Crystal  Space group  Case  Functional  Remark  Result  experiment
PdMn₃  R3̄m, no. 166  -  r²SCAN  -  largest atomic moment 4.06 μB; magnetisation 0.72 T; size of the spin polarisation at Fermi level 24 %; lead of parallel spins over the best other order -188 meV per magnetic atom  -
BaNaBO₃  C2/m, no. 12  -  r²SCAN  -  bulk modulus 73 GPa  -
V₂BaO₂F₈  P6, no. 168  -  a learned potential, harmonic, on a structure that the potential relaxed and DFT didn't  -  lowest optical phonon at Γ (negative if imaginary) by a learned potential 31 cm⁻¹; highest phonon at Γ without the LO shift by a learned potential 1093 cm⁻¹; lowest phonon among the waves that double the cell (negative if imaginary) by a learned potential 17 cm⁻¹; most imaginary phonon (negative, or 0 if there is none) by a learned potential 0 cm⁻¹; top of the phonon spectrum by a learned potential 1093 cm⁻¹; mean phonon frequency by a learned potential 313 cm⁻¹  -
PAt₃O₄  P2₁/m, no. 11  -  r²SCAN+rVV10  -  energy of formation -1.1 eV per atom  -
AlBN₂  I4̄2d, no. 122  (102) face  r²SCAN  -  surface energy 2.1 J/m²  -
KClO3  I-42m  -  r²SCAN  -  net moment 0.0 μB per atom  -
Ga₂Ti₂N  C2/m, no. 12  -  r²SCAN  -  volume 13 Å³ per atom  -
VO2  F-43m  -  r²SCAN+U  not an altermagnet  spin polarisation of a current along its best direction 0.00 %; largest altermagnetic splitting 0.00 eV; mean altermagnetic splitting 0.000 eV  -
Mg2MnH6  Fm-3m  double counting: fixed, bands: r2scan, kelvin: 600  r²SCAN+DMFT at 600 K with a fixed double counting, paramagnetic  -  paramagnet's gap by DMFT 0.0 eV; paramagnet's largest lasting local moment along one axis by DMFT 1.01 μB; largest instantaneous local moment along one axis by DMFT 1.72 μB  -
Ti3Ta3Mn6Ge5Si  P-62m  -  r²SCAN  -  shear modulus 91 GPa; Young's modulus 225 GPa  -
Ni₂Mg₅O₈  I4/mmm, no. 139  -  r²SCAN+U  -  shear modulus 86 GPa; Young's modulus 217 GPa  -
Ba2La3Ti2Nb2O15  P-3c1  -  r²SCAN+DMFT at 600 K, paramagnetic  -  largest instantaneous local moment along one axis by DMFT 1.22 μB; paramagnet's largest lasting local moment along one axis by DMFT 0.30 μB; paramagnet's gap by DMFT 0.0 eV  -
NiAs-type MgTe  P63/mmc  -  r²SCAN+rVV10  -  density 4.62 g/cm³; energy above competing phases 304 meV/atom; cohesive energy 2.89 eV/atom; states at Fermi level 0.23 per eV per atom  MgTe (phase not stated): cohesive energy = 571 kJ/mol (heats of formation); MgTe (wurtzite, P63mc): density = 3.85 g/cm³
Ni₄SbAs₃  P6̄m2, no. 187  -  r²SCAN  -  net moment 0.0 μB per atom  -
KLi3ThO4  P21/m  -  r²SCAN  -  volume 12 Å³ per atom  -
Mo₄YN₅  Pbcm, no. 57  -  r²SCAN  -  net moment 0.0 μB per atom  -